Calculated properties

According to PW91, face-centered cubic Al (remark: doubtful: it includes the strain energy of another functional's geometry) has a ΔE (vs. P63/mmc phase) of -15.51 meV per atom.